First-principles data

With DFT-PBE, we obtain for Pt2Mo-type MoNi2 a mean atomic volume of 12 Å³ per atom.

With PBE+D3(BJ), we obtain for tungsten disulphide (P6_3/mmc, no. 194) (-2.4% uniaxial strain along [11-20]) a lattice constant c of 12.16 Å, a mass per unit volume of 8.020 g/cc, a mean distance to the closest neighbouring atom of 2.396 Å, a minimum distance from W to its nearest neighbors of 2.396 Å, a maximum first-shell W–neighbour separation r_max of 2.414 Å and an average strain perpendicular to the loading direction of 0.392 %. In the lab, unstrained WS2 (C7, P63/mmc) shows a = 3.15, c = 12.3 Å. In the lab, unstrained WS2 (hexagonal, P63/mmc) shows a density of 7.6 g/cm³ (298 K).

Calculations on ordered Mg0.6Zn0.4O (R-3m, no. 166) with DFT-PBEsol yield a length of lattice vector a of 2.997 Å, a lattice constant c of 36.64 Å, a mass per unit volume of 4.959 g/cc, a mean distance to the closest neighbouring atom of 2.111 Å, a minimum distance from Mg to its nearest neighbors of 2.097 Å and a maximum first-shell Mg–neighbour separation r_max of 2.114 Å.

Calculations on ordered Cd0.75Zn0.25Te0.5Se0.5 (Pm, no. 6) (-2.25% biaxial strain in the (001) plane) with DFT-PBEsol yield a harmonic average of the effective mass of holes over crystal directions of 0.160 m_0, an E(ε) − E(0) of 7.176 meV per atom and an average in-plane stress (tensile positive) of -1.674 GPa.

Calculations on MgCd3Zn3O7 (Cm, no. 8) (-1.6% uniaxial strain along [001]) with revPBE+D3 yield an average electron effective mass of 0.13 m_0.

With DFT-PBEsol, we obtain for BaIn2Al2 (Imm2, no. 44) a computed band gap E_g of 0.0 eV.

Calculations on Zn2SnGeO6 (R3) with DFT-PBE (remark: without LO-TO splitting) yield a highest-frequency Γ mode without LO–TO splitting of 663 cm^-1.

Calculations on Pb2CdAs2 (Cmc21) (+4.5% shear strain between [100] and [001]) with DFT-PBE yield a harmonic average of the effective mass of holes over crystal directions of 0.195 m_0, an E(ε) − E(0) of 2.078 meV per atom and a τ of 0.515 GPa.

Calculations on TiMoN2 (P4/mmm) with DFT-PBEsol (remark: without LO-TO splitting) yield a highest-frequency Γ mode without LO–TO splitting of 525 cm^-1.

Calculations on Mn3Co3GaSn (P4mm, no. 99) with SevenNet-l3i5 (machine-learned potential) yield a Voigt–Reuss–Hill shear modulus of 74.30 GPa, an isotropic Young's modulus in the Voigt–Reuss–Hill (VRH) scheme of 197.3 GPa, an elastic stiffness constant C11 of 268.7 GPa, an elastic stiffness constant C12 of 111.1 GPa, an elastic stiffness constant C13 of 181.5 GPa and an elastic stiffness constant C33 of 249.6 GPa.

Calculations on ordered W0.5Mo0.5Te0.5Se1.5 (P1, no. 1) (-1% uniaxial strain along [001]) with optB88-vdW yield a harmonic average of the effective mass of holes over crystal directions of 1.096 m_0.

Calculations on Pb2SnSe2Te (P3m1, no. 156) (at 1.5 GPa) with DFT-PBE yield a length of lattice vector a of 4.396 Å, a lattice constant c of 10.77 Å, a mass per unit volume of 7.546 g/cc and a mean distance to the closest neighbouring atom of 3.072 Å.

With PET-OMat-S (machine-learned potential), we obtain for Hf2TiSiO8 (I-4m2) (+2.4% uniaxial strain along [110]) an E(ε) − E(0) of 3.066 meV per atom and a uniaxial tensile stress (negative in compression) of 3.532 GPa.

Calculations on ordered CdS0.25Se0.5Te0.25 (Pm, no. 6) (-0.75% uniaxial strain along [010]) with Stillinger-Weber (force field) yield a mean atomic volume of 28 Å³ per atom.

Calculations on ordered Hg0.25Zn0.75S (P3m1, no. 156) with HSE06@PBE yield a computed direct band gap of 1.738 eV.

With DFT-PBE, we obtain for ruthenium tetraboride (Pnnm, no. 58) (-2.4% uniaxial strain along [100]) a mean atomic volume of 8 Å³ per atom.

Calculations on MnCoNi6 (P4/mmm, no. 123) with PET-OMat-S (machine-learned potential) yield an elastic stiffness constant C44 of 129.3 GPa.

With DFT-PBE, we obtain for ZrFeH2 (Cmmm, no. 65) (on the lattice of TiFeH2) a computed band gap E_g of 0.0 eV.

With rigid-ion Morse (force field), we obtain for Ba2ZrTiO6 (Fm-3m) (+1.6% biaxial strain in the (110) plane) an E(ε) − E(0) of 6.918 meV per atom and an average in-plane stress (tensile positive) of 4.936 GPa.

Calculations on SnGe4S5 (I4/mmm) with MACE-MPA-0 (machine-learned potential) (remark: without LO-TO splitting) yield a highest-frequency Γ mode without LO–TO splitting of 276 cm^-1.

With hybrid DFT (HSE06), we obtain for Na2LiS3 (Amm2, no. 38) a computed direct band gap of 2.768 eV.

With PET-OMat-S (machine-learned potential), we obtain for PtNiSi (P6_3/mmc, no. 194) a Voigt–Reuss–Hill shear modulus of 48.47 GPa, an isotropic Young's modulus in the Voigt–Reuss–Hill (VRH) scheme of 134.6 GPa, an elastic stiffness constant C11 of 302.4 GPa, an elastic stiffness constant C12 of 197.5 GPa, an elastic stiffness constant C13 of 184.6 GPa and an elastic stiffness constant C33 of 187.5 GPa.

With MACE-MPA-0 (machine-learned potential), we obtain for TiSnNbS6 (Cm, no. 8) (remark: doubtful: it includes the strain energy of another functional's geometry) a formation energy from the elements of -0.8 eV atom⁻¹.

With PBE+D3(BJ), we obtain for 3C-SiC (F-43m) (-1.5% uniaxial strain along [001], other dimensions held) a lowest zone-center optical phonon frequency (negative if imaginary) of 806.6 cm^-1.

Calculations on spinel zinc indate (Fd-3m, no. 227) with DFT-PBEsol yield an incompressibility of 150 GPa.

With PET-OMAD-S (machine-learned potential), we obtain for ordered Cd0.5Hg0.5S0.5Te0.5 (R3m, no. 160) a mean atomic volume of 30 Å³ per atom.

With HSE06@PBE, we obtain for HfGeSi2O8 (Imm2, no. 44) (+1% biaxial strain in the (001) plane) a computed band gap E_g of 4.5 eV.

Calculations on KFeF3 (Pm-3m) with DFT-PBE (remark: not the ground state) yield a magnetic moment of 0.0 μB per atom.

With DFT (r2SCAN), we obtain for Zr4Al3 (P6/mmm, no. 191) (-1.2% biaxial strain in the (0001) plane) a mean atomic volume of 19 Å³ per atom.

Calculations on LiAgF4 (P2_1/c, no. 14) with DFT (r2SCAN) (remark: doubtful) yield an average electron effective mass of 3.64 m_0.

With DFT (r2SCAN), we obtain for Si2GeP4 (P2_1/m, no. 11) (+4.5% uniaxial strain along [001], other dimensions held) a mean distance to the closest neighbouring atom of 2.277 Å, a minimum distance from Ge to its nearest neighbors of 2.343 Å and a maximum first-shell Ge–neighbour separation r_max of 2.406 Å.

Calculations on Ti2CN (R-3m, no. 166) (+3% biaxial strain in the (0001) plane, other dimensions held) with GFN1-xTB (tight binding) yield an E(ε) − E(0) of 30.45 meV per atom and an average in-plane stress (tensile positive) of 15.20 GPa.